Computed values

formula, space group, case, theory, remark, result
a-HfO2 with a surface OH coverage of 6.7 per nm², -, "reaction O-H* + Hf(OtBu)4 → O-Hf(OtBu)3* + tBuOH (Hf(OtBu)4 = tetrakis(tert-butoxo)hafnium) at a full inhibitor layer of (dimethylamino)trimethylsilane (bound by SiMe3(NMe2) + H* → SiC3H9* + C2H7N; 2.5 per nm²), less one molecule per cell,, 1.19 nm² surface unit cell, gas-phase pressure of 10 Pa", transition-state theory on ωB97M-V//r2SCAN+rVV10, not checked against measurements; one patch of a glass that a learned potential made; with estimated vibrations, "log10 k_r (reverse reaction, k_r in s⁻¹) at 250 °C 10.5; decadic logarithm of the reaction probability per incident molecule at 250 °C -12.2"
"SiI2OCH3(ads) on HfSi(210) (Si-term., b < c < a)", -, -, rev-vdW-DF2, -, minimum adsorbate–surface O–Hf distance 2.24 angstrom; minimum adsorbate–surface Si–Hf distance 2.63 angstrom; minimum adsorbate–surface I–Hf distance 3.00 angstrom; d_C–H of the adsorbed species 1.10 angstrom; d_C–O of the adsorbed species 1.45 angstrom; d_O–Si of the adsorbed species 1.76 angstrom
bond scission in a free TeH(NCO) molecule to form TeH and NCO, -, -, B2GP-PLYP-D3(BJ)//ωB97X-D3(BJ), not checked against measurements, 0 K bond dissociation energy 2.50 eV
added nitrogen atom in amorphous Ta36Si14N50, -, "in one cell, at the most stable site, with nearby atoms Si 1.76, Ta 2.03, Ta 2.10, Ta 2.25 Å away, without zero-point energy", PBEsol on rescaled r2SCAN geometries, "not checked against measurements; the glass itself settled at a site, which makes this unsure; a learned potential made the glass", "E_sol (most stable site, per atom, vs. N2 gas) -1.68 eV"
amorphous InGaO_x (In/Ga = 3/1), -, "In atom (neighbours O at 2.09, 2.17, 2.18, 2.22, 2.23 and 2.30 Å; nearest metal In at 3.22 Å; 7.03 Å from the defect) at an O vacancy holding one H (charge 0; as H on metal; the missing O was bonded to 2 In and 2 Ga; nearest metals Ga at 2.0 Å, In at 2.3 Å, Ga at 2.4 Å, In at 2.4 Å and Ga at 3.4 Å)", HSE06 on r2SCAN geometries, a learned potential made the glass; it may ionize in a larger cell; this form is never the stable one in HSE06, site-projected s spin magnetisation (PAW sphere) 0.002 electrons; p-electron spin moment of the atom within its PAW sphere 0.000 electrons; local d spin magnetization in the PAW sphere 0.000 electrons
"aqueous conversion of [Zn(C3H4N2)(H2O)5]²⁺ (octahedral, singlet, ligand bound by 1 ring N, protonated at ring N) to [Zn(C3H4N2)(H2O)4]²⁺ (trigonal bipyramidal, singlet, ligand bound by 1 ring N, protonated at ring N)", -, "balanced by liquid water; ligand, in any protonation state: imidazole", ωB97M-V/SMD//B3LYP-D4 with no outer waters, not checked against measurements, ΔG° at 25 °C 0.8 kJ/mol
"GaN, layered hexagonal, buckling suppressed by constraint, Nd dopant on 33.3% of cation sites", -, "stress-free, Ga32Nd16N48 SQS supercell, one configuration", r2SCAN+rVV10, -, effective coordination number of Ga 3.5; average bond length l_av of Ga 1.958 angstrom; effective coordination number of Nd 4.3; average bond length l_av of Nd 2.347 angstrom; effective coordination number of N 2.9; average bond length l_av of N 1.997 angstrom
IrAl, Pm-3m, aluminum monovacancy (V_Al), LAK + defect scattering theory, not checked against measurements; may not be converged with the cell's size; spin-orbit coupling would change it, Δρ_0/c in the dilute limit 8.65 μΩ cm per at.%
wurtzite GaN, P6_3mc, "vacancy-oxygen pair (V_N–O_N), ground-state configuration along the migration path", HSE, the pair may not be bound; a rival form or path lies close; not checked against measurements, "Ω_rel for q = +2 with E_F at the valence-band maximum 0.2 Å3; relaxation volume at charge +2, Fermi level at the bottom of the conduction band 12.4 Å3"
α-cristobalite SiO2(101) with 4.9 single silanols per nm², -, "band of the bend of CH bonded to two C (the 5th highest in wavenumber of 7 such; one mode per cell) at the reacting site after the step O-H* + SiPh(OMe)3 → O-SiPh(OMe)2* + MeOH, 1.6 nm² cell", GGA-PBEsol, such values missed their lab check in r2SCAN+rVV10; the product may have lower forms, ν̃_harm 906 cm⁻¹
"SrTiO3 (perovskite, 4 f.u. cell, 1 Hf in place of Ti)", -, "(111) film clamped to the lattice of SrRuO3, space group P1, pseudocubic axes a ≤ b ≤ c", DFT-LDA, not checked against measurements; for one orientation of the dopants, "cell parameter a 3.869 angstrom; lattice parameter b 3.882 angstrom; c-axis length 3.914 angstrom; V/f.u. 58.75 Å3; mean angle subtended at a shared anion by adjacent octahedral cations 165.7 deg; max(abs(α − 90°), abs(β − 90°), abs(γ − 90°)) 1.0 deg"
outward diffusive transport of F at the mixed Al–Co termination of CoAl(110), -, "1.5 fluorine atoms per square nanometer, reaching the best surface site from the best buried site no deeper than 2.15 Å", rev-vdW-DF2 + harmonic transition-state theory, not checked against measurements, decimal logarithm of the rate constant k in reciprocal seconds at 200 °C 12.7; decimal logarithm of the rate constant k in reciprocal seconds at 300 °C 12.7; decimal logarithm of the rate constant k in reciprocal seconds at 400 °C 12.8
Al on Mo's site in amorphous MoN, -, mean over sites, r²SCAN, a learned potential made the glass, "Bader charge on the Al atom 2.38 e; atoms-in-molecules (AIM) volume of Al 4.2 Å3; magnetic moment of the aluminum atom, m(Al) 0.0 μ_B; shortest interatomic distance from Al 1.88 angstrom"
a-HfO2/a-InGa3Zn2O8 interface with a nearby oxygen vacancy, -, "0.2 Å into the amorphous HfO2 from interface 1, total charge +2, reaction: H in the O vacancy + H on a nearby anion → the vacancy + H2", r2SCAN + harmonic transition-state theory, one path at one site in one model; the products have a lower arrangement; only H's modes are counted; no tunnelling; not checked against measurements, k_H/k_D for the reverse reaction at 125 °C 2.3; k_H/k_D for the reverse reaction at 400 °C 2.0
2H-phase WSe2 (P63/mmc) with 2% Ta-for-W substitution (dopant concentration 3.2×10²⁰ cm⁻³), -, "ordered uncharged dopants in a bulk layered crystal, r2SCAN+rVV10-optimized lattice of the undoped material, spin-orbit effects ignored", r2SCAN on r2SCAN+rVV10 geometries, the same calculation in HSE06 missed its lab check, computed E_g(charged) − E_g(neutral) for the undoped host with as many holes in jellium 0.005 eV
non-crystalline InGaZnO4 formed by cooling at 3 kelvin per picosecond, -, "Ga atom (bonded to 5 O; to 6 O without the defect; 2.33 Å from the defect) at an O vacancy holding one H (charge -1; as H on metal; the missing O was bonded to 2 In, 1 Ga and 1 Zn; nearest metals In at 1.3 Å, In at 2.1 Å, Ga at 2.3 Å, Zn at 2.7 Å and Ga at 3.4 Å)", HSE06 on r2SCAN geometries, "such values missed their lab check; a learned potential made the glass; metals trap two of the electrons, and in HSE06 such forms are almost never as stable as charge +1", ⁷¹Ga C_Q -11.5 MHz
amorphous 1:3:6 indium-gallium-zinc oxide, -, "O atom (bonded to 2 Ga and 2 Zn; 2.52 Å from the defect) at interstitial H (charge -1; as H on metal; nearest metals Ga at 1.6 Å, Zn at 1.9 Å, Ga at 2.5 Å, Zn at 3.2 Å and Zn at 3.5 Å)", HSE06 on r2SCAN geometries, such values missed their lab check; a learned potential made the glass; usually not the lowest form at this charge, electric quadrupole coupling constant C_Q of the O-17 nucleus -2.51 MHz
*AlH(CH3)2Cl + *RuCl(CO)3 → *Ru(CH3)Cl(CO)3 + *AlH(CH3)Cl on Al-terminated RuAl(100), -, -, r2SCAN+rVV10//rev-vdW-DF2, the same calculation in rev-vdW-DF2 missed its lab check, activation barrier with respect to the separately adsorbed reactants 2.03 eV
gaseous ZrCp⁻, -, "triplet, anion of: (cyclopentadienyl)zirconium", ωB97X-D3(BJ), -, q_Hirshfeld(Zr) -0.47 e; q_Hirshfeld(Cp) -0.53 e; Hirshfeld spin density on Zr 1.53; cyclopentadienyl ligand spin population from Hirshfeld analysis 0.47
"Y+W co-substituted ZrO2 with the tetragonal P42/nmc structure (cation-site fractions: 12.5% Y, 6.25% W)", -, "stress-free, Zr26Y4W2O64 SQS supercell, one configuration", r2SCAN+rVV10, "not checked against measurements; the tetragonal cell is distorted, and is tetragonal only on average", computed E_gap (counting any defect levels) 3.39 eV
substitutional N on the O site in amorphous In-Zn-O (In:Zn = 1:2), -, "in place of an O atom that was bonded to two Zn (1.95, 1.98 Å) and two In (2.17, 2.28 Å)", r²SCAN, "a learned potential made the glass; not checked against measurements, and a related check on crystals missed; one site in one model; in a larger cell the conduction band may take its electrons", "V_O filling energy per ½N2 (charge 0 vacant, -1 occupied, ε_F at the CBM, negative if energy is released) 1.48 eV; V_O filling energy per ½N2 (charge +2 vacant, -1 occupied, ε_F at the CBM, negative if energy is released) 3.67 eV"
GaAs, F-43m, "ordered alloy with Sb substituting for 1 of 8 As atoms, cell formula Ga8As7Sb, SG F-43m, charge 0, shear plane (111), shear direction [11-2], other σ_ij = 0", r²SCAN, -, length of the most stretched Ga–Sb bond at 17.5% shear strain 2.611 angstrom; length of the most stretched Ga–Sb bond at 21% shear strain 2.622 angstrom; length of the most stretched Ga–Sb bond at 24.5% shear strain 2.633 angstrom; length of the most stretched Ga–Sb bond at 28% shear strain 2.647 angstrom; length of the most stretched Ga–Sb bond at 31.5% shear strain 2.664 angstrom; length of the most stretched Ga–Sb bond at 35% shear strain 2.683 angstrom
clean Ru(0001), -, "tetrakis(dimethylamido)hafnium adsorbed on a full inhibitor layer of pyridine (bound by pyridine → pyridine*; 2.5 per nm²), less one molecule per cell,, in-plane cell area 1.57 nm²", transition-state theory on r2SCAN+rVV10, not checked against measurements; with estimated vibrations, "Arrhenius activation energy of molecular desorption at 250 °C 1.17 eV; log10 A (s⁻¹), molecular desorption, 250 °C 19.1; lg(k_des/s⁻¹), molecular desorption, T = 150 °C 5.1; lg(k_des/s⁻¹), molecular desorption, T = 250 °C 7.8; lg(k_des/s⁻¹), molecular desorption, T = 350 °C 9.6"
InSb, F-43m, "CTB on (111), ortho-twin, ε_⊥ = −3%, work term at constant σ_⊥ included", r²SCAN, -, "expansion normal to the fault plane 0.016 angstrom; electron potential-energy step across the fault, towards the cation face 0.002 eV"